| Compound | Symmetry | Functional | Result |
|---|---|---|---|
| Pt2S2SeTe | P3m1 | rev-vdW-DF2 | elastic stiffness constant C33 30.88 GPa; elastic stiffness constant C44 21.83 GPa; VRH Poisson's ratio 0.252 |
| hexagonal YVB4 | P6/mmm | r2SCAN | elastic stiffness constant C33 421.0 GPa; elastic stiffness constant C44 219.9 GPa; VRH Poisson's ratio 0.121; polycrystalline longitudinal sound velocity 9.902 km/s; aggregate shear-wave velocity V_S 6.504 km/s; Debye temperature Θ_D from the average sound velocity 995.6 K |
| NbPd4 | I4/m | PBEsol | elastic stiffness constant C33 289.9 GPa; elastic stiffness constant C44 112.9 GPa; VRH Poisson's ratio 0.338; polycrystalline longitudinal sound velocity 5.301 km/s; aggregate shear-wave velocity V_S 2.625 km/s; Debye temperature Θ_D from the average sound velocity 356.3 K |
| Ba2WO4 | I4/mmm | PBEsol | elastic stiffness constant C33 207.6 GPa; elastic stiffness constant C44 41.05 GPa; VRH Poisson's ratio 0.306; polycrystalline longitudinal sound velocity 5.222 km/s; aggregate shear-wave velocity V_S 2.759 km/s; Debye temperature Θ_D from the average sound velocity 371.1 K |
| trigonal K3H2Br | P-3m1 | PBEsol+D3(BJ)-ATM | elastic stiffness constant C33 25.44 GPa; elastic stiffness constant C44 14.19 GPa; VRH Poisson's ratio 0.233; polycrystalline longitudinal sound velocity 3.647 km/s; aggregate shear-wave velocity V_S 2.151 km/s; Debye temperature Θ_D from the average sound velocity 243.0 K |
| rhombohedral La3N2 | R-3m | HSE06+D3(BJ) | elastic stiffness constant C33 123.6 GPa; elastic stiffness constant C44 3.41 GPa; VRH Poisson's ratio 0.389 |
| tetragonal W5Cr | P4/mmm | PBEsol | elastic stiffness constant C33 527.4 GPa; elastic stiffness constant C44 131.6 GPa; VRH Poisson's ratio 0.300; polycrystalline longitudinal sound velocity 5.321 km/s; aggregate shear-wave velocity V_S 2.845 km/s; Debye temperature Θ_D from the average sound velocity 383.6 K |
| TiCoSi | P63mc | HSE06 | elastic stiffness constant C33 262.7 GPa; elastic stiffness constant C44 88.23 GPa; VRH Poisson's ratio 0.289; polycrystalline longitudinal sound velocity 7.423 km/s; aggregate shear-wave velocity V_S 4.043 km/s; Debye temperature Θ_D from the average sound velocity 572.8 K |
| Zn3InSnSe2 | R-3m | PBEsol | elastic stiffness constant C33 164.5 GPa; elastic stiffness constant C44 18.53 GPa; VRH Poisson's ratio 0.318; polycrystalline longitudinal sound velocity 3.665 km/s; aggregate shear-wave velocity V_S 1.892 km/s; Debye temperature Θ_D from the average sound velocity 232.8 K |
| hexagonal SrHfAu2Ga2 | P-6m2 | PBEsol | elastic stiffness constant C33 115.3 GPa; elastic stiffness constant C44 33.10 GPa; direction-averaged Drude plasma frequency 3.685 eV; in-plane Drude plasma frequency 4.012 eV; ħω_p,c 2.926 eV; direction-averaged ρλ 23.77 10⁻¹⁶ Ω m² |
| tetragonal NaAgS | P4/nmm | PBEsol | elastic stiffness constant C33 80.83 GPa; elastic stiffness constant C44 18.94 GPa; VRH Poisson's ratio 0.305; polycrystalline longitudinal sound velocity 4.066 km/s; aggregate shear-wave velocity V_S 2.154 km/s; Debye temperature Θ_D from the average sound velocity 268.0 K |
| tetragonal Zr2NiIn | P4/mmm | HSE06 | elastic stiffness constant C33 163.2 GPa; elastic stiffness constant C44 27.08 GPa; VRH Poisson's ratio 0.405; polycrystalline longitudinal sound velocity 4.371 km/s; aggregate shear-wave velocity V_S 1.749 km/s; Debye temperature Θ_D from the average sound velocity 221.2 K |
| tetragonal GaB4P4Sb | I-4 | PBEsol | elastic stiffness constant C33 250.7 GPa; elastic stiffness constant C44 133.8 GPa; VRH Poisson's ratio 0.175; Vickers hardness H_V from an empirical formula 16.84 GPa; polycrystalline longitudinal sound velocity 8.184 km/s; aggregate shear-wave velocity V_S 5.136 km/s |
| tetragonal Mg2AgAlSe4 | I-42m | PBEsol | elastic stiffness constant C33 63.56 GPa; elastic stiffness constant C44 22.06 GPa; VRH Poisson's ratio 0.363; polycrystalline longitudinal sound velocity 4.263 km/s; aggregate shear-wave velocity V_S 1.979 km/s; Debye temperature Θ_D from the average sound velocity 226.7 K |
| Mg3AgAl3Ge2 | P-62m | PBEsol | elastic stiffness constant C33 137.3 GPa; elastic stiffness constant C44 30.26 GPa; VRH Poisson's ratio 0.279; polycrystalline longitudinal sound velocity 5.416 km/s; aggregate shear-wave velocity V_S 2.999 km/s; Debye temperature Θ_D from the average sound velocity 378.8 K |
| TiCo2ZnGe2 | P-3m1 | PBEsol | elastic stiffness constant C33 199.9 GPa; elastic stiffness constant C44 68.65 GPa; direction-averaged Drude plasma frequency 3.377 eV; in-plane Drude plasma frequency 3.214 eV; ħω_p,c 3.682 eV; direction-averaged ρλ 14.15 10⁻¹⁶ Ω m² |